Calculated properties

When interstitial H near the interface of SiO2 on relaxed Si0.25Ge0.75(001) (8.7 Å into the Si0.25Ge0.75 from interface 1, bonded to 1 Ge + 1 Si at charge +1, bonded to 1 Si at charge -1) is calculated with r2SCAN (remark: one site in one model; a metastable level in HSE06; its depth differs with its charge; the same calculation in HSE06 missed its lab check), the transition level above valence band of Si0.25Ge0.75 (+1/0) is 0.39 eV and the transition level above valence band of Si0.25Ge0.75 (0/-1) is 0.09 eV.